{"formula": "PaCF", "sg": "C2/m", "xc": "rev-vdW-DF2", "density [g/cm³]": 10.25, "energy above competing phases [meV/atom]": 12, "states at Fermi level [per eV per atom]": 0.87}
{"formula": "copper cobalt oxide Cu2CoO4", "sg": "C2/m", "xc": "r2SCAN+U", "energy of formation [eV/atom]": -0.8}
{"formula": "monoclinic Cr3Se4", "xc": "r2SCAN", "ratio of the second-greatest to the greatest of the three principal plasma energies": 0.88, "share of sunlight that a flat surface absorbs [%]": 65, "transmittance of daylight through a film 10 nm thick [%]": 55, "plasmonic quality −ε1/ε2 at 633 nm": 0.00, "reflectance at 633 nm [%]": 28, "contrast of the reflectance between polarisations at 633 nm [points]": 6}
{"formula": "Ho3N2Se", "sg": "P63/mmc", "case": "(10-14) surface", "xc": "r2SCAN", "work function [eV]": 3.2}
{"formula": "cesium lithium niobium selenide Cs2LiNbSe4", "sg": "Fddd", "xc": "r2SCAN+rVV10 with independent particles and HSE06's gap", "spread of the onset of absorption between polarisations [eV]": 0.50, "electronic permittivity by independent particles": 4.65, "limiting solar efficiency of a film 500 nm thick [%]": 6.3, "absorption coefficient at 589 nm [per μm]": 0.00}
{"formula": "Ba3Ir(CN)3", "sg": "P63/m", "xc": "AMSET without the carriers' screening of phonons (r2SCAN's bands fitted to HSE06's, with spin-orbit coupling)", "share of polar phonons in the pure crystal's scattering of holes at 600 K [%]": 97, "ratio of the best axis's peak power factor with holes at 600 K by AMSET to the worst axis's at that doping": 9.4, "peak power factor with holes at 600 K by AMSET along the best axis [μW/(cm K²)]": 9.7, "conductivity with 10¹⁹ holes per cm³ at 600 K by AMSET [S/cm]": 2, "mobility with 10¹⁹ holes per cm³ at 600 K by AMSET [cm²/(V s)]": 1}
{"formula": "CuHg2BS4", "sg": "I-4", "xc": "HSE06", "net moment [μB/atom]": 0.0}
{"formula": "Na2Se2O7", "sg": "P-1", "xc": "r2SCAN", "net moment [μB/atom]": 0.0}